| formula | symmetry | system | method | bulk modulus K [GPa] | measured |
|---|---|---|---|---|---|
| triclinic C20H8I2Mn2O8S2 | P-1 | - | r2SCAN+rVV10 | 12 | - |
| tetragonal BaPtPb3 | I4mm | - | DFT (PBEsol) | 57 | - |
| trigonal Nb2Co8NiAl | P3m1 | - | SevenNet-0 (machine-learned potential) | 177 | - |
| trigonal Y3PtZn2 | P-3m1 | - | SevenNet-0 (machine-learned potential) | 79 | - |
| wurtzite mercury telluride | P63mc | in the unit cell of CdTe | Stillinger-Weber (force field) | 41 | unstrained HgTe (F-43m): bulk modulus 47.59 GPa |
| rhombohedral Au2InSn4 | R-3m | - | HSE06 hybrid DFT | 62 | - |
| CeCu2Al3 | P6/mmm | - | SevenNet-0 (machine-learned potential) | 98 | - |
| tetragonal Ti2WB2 | P4/mbm | - | HSE06 hybrid DFT | 252 | - |
| K2ScH5 | P4/mmm | - | HSE06 hybrid DFT | 15 | - |
| KSmS2 | R-3m | - | DFT (PBEsol) | 40 | - |
| tetragonal Mg2La2Sb2O | I4/mmm | - | DFT (PBEsol) | 72 | - |
| tetragonal Ta2TiMo5 | I4/mmm | - | r2SCAN meta-GGA | 235 | - |
| Ca2Cu3As | R-3m | - | PET-OMat-S (machine-learned potential) | 60 | - |
| Bi2S2Se | R3m | - | rev-vdW-DF2 | 36 | - |
| rhombohedral Pt2NiAl4 | R-3m | - | PET-OMat-S (machine-learned potential) | 147 | - |
| Sc4PAsBi2 | P2/m | - | MACE-MPA-0 (machine-learned potential) | 76 | - |
| orthorhombic Sc3Ga | Immm | - | SevenNet-0 (machine-learned potential) | 62 | - |
| monoclinic PbCdSe2 | C2/m | - | PET-MAD-S 1.6 (machine-learned potential) | 54 | - |
| monoclinic YIn4 | P21/m | - | DFT (PBEsol) | 59 | - |
| orthorhombic HgCd2Te3 | Imm2 | - | DFT (PBEsol) | 42 | - |
| orthorhombic Ag2BiAsSe4 | Imma | - | SevenNet-l3i5 (machine-learned potential) | 61 | - |
| tetragonal Ag4Ni5 | I4/mmm | - | MACE-MPA-0 (machine-learned potential) | 115 | - |
| HfPd9Ga2 | P4/mmm | - | PET-MAD-S 1.6 (machine-learned potential) | 153 | - |
| tetragonal Pt5AgP | P4/mmm | - | DFT (PBEsol) | 238 | - |
| triclinic PdGaCl6 | P-1 | - | PET-MAD-S 1.6 (machine-learned potential) | 36 | - |
| monoclinic Mg2Hg2Zn3CuS8 | Pm | - | PET-OMAD-S (machine-learned potential) | 65 | - |
| ScPtAu2 | P4/mmm | on the lattice of ScPtPd2 | HSE06 hybrid DFT | 246 | - |
| cubic LuCu6O8 | Fm-3m | - | DFT (PBEsol) | 146 | - |
| trigonal ordered Cd0.5Zn0.5S0.25Se0.75 | P3m1 | - | Stillinger-Weber (force field) | 64 | - |
| Ni2CuAl4 | R-3m | - | DFT (PBEsol) | 112 | - |
| hexagonal CoNiPd2 | P-6m2 | - | DFT (PBEsol) | 211 | - |
| tetragonal Hf2MoGe2 | P4/mbm | - | DFT (PBEsol) | 174 | - |